First-principles data

Calculations on HfRh on a GaN(0001) substrate with r2SCAN with HSE06 band edges (remark: this method failed its lab check) yield an n-type SBH of 0.65 eV and a p-type SBH of 2.50 eV.
With r2SCAN with hybrid band edges, we obtain for amorphous Zn0.8Si0.2O1.2 on GaN (remark: a learned potential made the glass; this method failed a lab check: barrier for electrons) a conduction band discontinuity (Zn0.8Si0.2O1.2 minus GaN) of 0.42 eV.
Calculations on Ti2AlN on Ge(111) with r2SCAN with HSE06 band edges (remark: this method failed its lab check) yield an n-type SBH of 0.42 eV and a p-type SBH of 0.23 eV.
Calculations on CdSe(100) (F-43m) with a Pt2Si(100) (I4/mmm) overlayer with r2SCAN+rVV10 with HSE06 band edges (remark: this method failed a lab check: a barrier's change between two metals on one substrate) yield an n-type SBH of 0.39 eV and a p-type SBH of 1.00 eV.
Calculations on Cr3Si on a N-terminated diamond(111) substrate with r2SCAN with HSE06 band edges (remark: this method failed its lab check) yield an n-type SBH of 2.95 eV and a p-type SBH of 2.35 eV.
Calculations on SrSb2O6(11-20) (P-31m) with an Y2C(0001) (R-3m) overlayer with r2SCAN+rVV10 with HSE06 band edges (remark: this method failed a lab check: a barrier's change between two metals on one substrate) yield an n-type SBH of 0.30 eV and a p-type SBH of 4.55 eV.
Calculations on amorphous Hf0.9Ga0.1O1.42N0.35 on 4H-SiC with r2SCAN with hybrid band edges (remark: a learned potential made the glass; this method failed a lab check: barrier for electrons) yield a conduction band discontinuity (Hf0.9Ga0.1O1.42N0.35 minus 4H-SiC) of 0.54 eV.
With r2SCAN with HSE06 band edges, we obtain for TiSi2 on a Si(100) substrate, with Ag segregated at the interface (remark: this method failed its lab check) an n-type SBH of 0.56 eV and a p-type SBH of 0.56 eV.
Calculations on TiPt3 on a SiGe(110) substrate with r2SCAN with HSE06 band edges (remark: this method failed its lab check) yield an n-type SBH of 0.67 eV and a p-type SBH of 0.36 eV.
With r2SCAN+rVV10 with HSE06 band edges, we obtain for HoAuSn(100) (F-43m) with a Ti5Si4(001) (P4_12_12) overlayer (remark: this method failed a lab check: a barrier's change between two metals on one substrate; 4f levels left out) an n-type SBH of 0.25 eV and a p-type SBH of -0.21 eV.
With r2SCAN+rVV10 with HSE06 band edges, we obtain for YPO4(110) (I4_1/amd) with a NbN(100) (Fm-3m) overlayer (remark: this method failed a lab check: a barrier's change between two metals on one substrate) an n-type SBH of 2.31 eV and a p-type SBH of 5.56 eV.
With r2SCAN with HSE06 band edges, we obtain for La3In on CdS(0001) (remark: this method failed its lab check) an n-type SBH of -0.42 eV and a p-type SBH of 2.59 eV.
Calculations on Ir2P on 3C-SiC(110) with r2SCAN with HSE06 band edges (remark: this method failed its lab check) yield an n-type SBH of 0.57 eV and a p-type SBH of 1.66 eV.
Calculations on GaSe(0001) (P6_3/mmc) with a NbTe2(20-1) (C2/m) overlayer with r2SCAN+rVV10 with HSE06 band edges (remark: this method failed a lab check: a barrier's change between two metals on one substrate) yield an n-type SBH of 1.10 eV and a p-type SBH of 0.70 eV.
With r2SCAN with HSE06 band edges, we obtain for Mn5Ge3 on a SiGe(110) substrate an n-type SBH of 0.73 eV and a p-type SBH of 0.31 eV.
With r2SCAN+rVV10 with HSE06 band edges, we obtain for FeAs2(101) (Pnnm) with a TiAlN2(001) (P4/mmm) [rock salt (100)] overlayer (remark: this method failed a lab check: a barrier's change between two metals on one substrate) an n-type SBH of 0.49 eV and a p-type SBH of 0.83 eV.
With r2SCAN+rVV10 with HSE06 band edges, we obtain for Os(0001) deposited on litharge-type PbO(001) an n-type SBH of 0.68 eV.
With r2SCAN with HSE06 band edges, we obtain for Ti5Ge3 on a H-terminated diamond(100) substrate (remark: this method failed its lab check) an n-type SBH of 4.89 eV and a p-type SBH of 0.40 eV.
With r2SCAN+rVV10 with HSE06 band edges, we obtain for the Ta2Se/1L-SnO junction (remark: this method failed a lab check: a barrier's change between two contacts, against spectra) an n-type SBH of 1.612 eV and a p-type SBH of 2.376 eV.
Calculations on CoGa on a GaN(0001) substrate with r2SCAN with HSE06 band edges (remark: this method failed its lab check) yield an n-type SBH of 1.15 eV and a p-type SBH of 2.01 eV.
With r2SCAN+rVV10 with HSE06 band edges, we obtain for P-3m1 SiTe2(0001) on Fm-3m ScN(100) (remark: this method failed a lab check: a barrier's change between two metals on one substrate) an n-type SBH of 0.72 eV and a p-type SBH of 0.20 eV.
Calculations on LaCuOS(001) (P4/nmm) with a LaRh2(100) (Fd-3m) overlayer with r2SCAN+rVV10 with HSE06 band edges (remark: this method failed a lab check: a barrier's change between two metals on one substrate) yield an n-type SBH of 1.87 eV and a p-type SBH of 0.99 eV.
With r2SCAN with hybrid band edges, we obtain for amorphous Ta0.6Nb0.4O2.5 on Si3Ge (remark: a learned potential made the glass; this method failed its lab check) a conduction band discontinuity (Ta0.6Nb0.4O2.5 minus Si3Ge) of 0.557 eV and a valence band discontinuity (barrier for holes from Si3Ge into Ta0.6Nb0.4O2.5) of 3.958 eV.
With r2SCAN with HSE06 band edges, we obtain for PdTe2 on a BAs(110) substrate (remark: this method failed its lab check) an n-type SBH of 1.41 eV and a p-type SBH of 0.35 eV.
With r2SCAN+rVV10 with HSE06 band edges, we obtain for LaAlO3(11-20) (R-3c) with a V8N(100) (P4_2/mnm) overlayer (remark: this method failed a lab check: a barrier's change between two metals on one substrate) an n-type SBH of 1.00 eV and a p-type SBH of 4.24 eV.
With r2SCAN+rVV10 with HSE06 band edges, we obtain for the Ti(10-11)/1L-MoTe2 junction (remark: this method failed a lab check: a barrier's change between two contacts, against spectra) an n-type SBH of 0.647 eV and a p-type SBH of 0.729 eV.
Calculations on Tm on a 3C-SiC(100) substrate with r2SCAN with HSE06 band edges (remark: this method failed its lab check; 4f levels left out) yield an n-type SBH of 0.42 eV and a p-type SBH of 1.80 eV.
Calculations on Ta5As4 on diamond(110) with r2SCAN with HSE06 band edges (remark: this method failed its lab check) yield an n-type SBH of 4.27 eV and a p-type SBH of 1.03 eV.
With r2SCAN+rVV10 with HSE06 band edges, we obtain for the IrO2(110)/1L-WSe2 junction (remark: this method failed a lab check: a barrier's change between two contacts, against spectra) an n-type SBH of 1.79 eV and a p-type SBH of -0.04 eV.
With r2SCAN with HSE06 band edges, we obtain for ReSi on Si(111), with segregated Pt (remark: this method failed its lab check) an n-type SBH of 0.73 eV and a p-type SBH of 0.39 eV.
With r2SCAN+rVV10 with HSE06 band edges, we obtain for RuGe(100) (P2_13) with a LaSn3(100) (Pm-3m) overlayer (remark: this method failed a lab check: a barrier's change between two metals on one substrate) an n-type SBH of 0.35 eV and a p-type SBH of 0.20 eV.
Calculations on KCuO2(110) (Cmcm) with a WB2(0001) (P6_3/mmc) overlayer with r2SCAN+rVV10 with HSE06 band edges (remark: this method failed a lab check: a barrier's change between two metals on one substrate) yield an n-type SBH of 0.47 eV and a p-type SBH of 2.47 eV.